Computed values

Y2Rh2Zn (space group Immm); OFR2 (remark: doubtful: it includes the strain energy of another functional's geometry); formation energy: -0.77 eV per atom
KNaPtTe2 (space group Cmc21), substitutional Br impurity at the Te site (Br_{Te}) (7-fold site), 1 out of 12; DFT (r2SCAN); substitution energy: 0.19 eV
TiV4Cr (010) surface (space group C2/m), 6.2 Å thin film; r2SCAN+rVV10; work function: 4.84 eV
Cr5MnRh6 (010) surface (space group Cmmm), 5.6 Å thin film; DFT-PBEsol (remark: not the ground state; doubtful); mean distance to the nearest neighbour: 2.551 Å; distance between the film's outermost nuclei: 4.126 Å; shortest distance between two atoms: 2.498 Å
CaPd4P2 (space group P42/mnm), Sc substituting for Ca, 1 in 4; hybrid DFT (HSE06) (remark: doubtful: it relaxed to a cell whose proportions differ from the given one's by over 8%); substitution energy: -0.29 eV
YScGe2 (010) surface (space group Pmc21), 5.6 Å thin film; DFT (r2SCAN); work function: 3.34 eV
SnSi2Ge3 (space group Cc); DFT (r2SCAN); calculated widest gap near the Fermi level: 0.616 eV; calculated gap between filled and empty levels: 0.616 eV
Pr2Ni2ON3 (space group Fmmm); PBEsol+DMFT; largest lasting moment of a d shell in the paramagnet: 0.077 μB; largest instantaneous moment of a d shell: 1.028 μB; mass enhancement of the quasiparticles: 1.114
NaF3 (11-20) surface (space group R-3m), 7.4 Å thin film; TPSS; ionization potential: 8.04 eV
NaSnF2Br (010) surface (space group P21/m), 6.1 Å thin film; HSE12s; calculated band gap: 4.55 eV
chalcopyrite ZnGeP2 (space group I-42d), Mg substituting for Zn, 1 in 8; DFT (r2SCAN); substitution energy: -0.26 eV
LaPd2Al3 (space group P6/mmm), substitutional In impurity at the Al site (In_{Al}), with 11.1% indium; DFT-PBEsol; density of states within about 0.4 eV of the Fermi level: 0.486 states/eV per atom